Computed values

crystal	symmetry	system	functional	remark	result
Al3Ga3As4Bi2	Cm	neutral As interstitial, 48-atom cell, from the pure elements	GGA-PBE	doubtful	formation energy 1.8 eV
δ-Al3Ni2	-	neutral nickel-on-aluminum antisite (Ni_{Al}) (6-fold site), 30-atom host supercell, Ni-rich regime	MACE-MPA-0 (machine-learned potential)	-	formation energy 0.4 eV
hexagonal InS (indium monosulfide)	P63/mmc	2D sheet, 2 layers thick	revPBE+D3(BJ)	-	electron affinity 4.6 eV
RuNiAl6	P-6m2	(11-20) surface, 10.4 Å film	r²SCAN	-	density of states within about 0.2 eV of the Fermi level 0.267 states/eV per atom
orthorhombic CdAsP	I212121	-	DFT-LDA	-	formation energy 0.0 eV/atom
trigonal CoPtNi	P3m1	neutral cobalt-on-platinum antisite (Co_{Pt}), 27-atom host supercell, chemical potentials taken from the elemental phases	GGA-PBEsol	-	formation energy 0.0 eV
rock-salt barium sulfide	Fm-3m	neutral barium monovacancy (V_{Ba}), 32-atom host supercell, S-rich regime	MS2	doubtful: it includes the strain energy of another functional's geometry	formation energy 3.0 eV
monoclinic ScBiSb2Te6	Pm	2D sheet, layer number N = 1	PBE+D3(BJ)	-	formation energy -0.3 eV/atom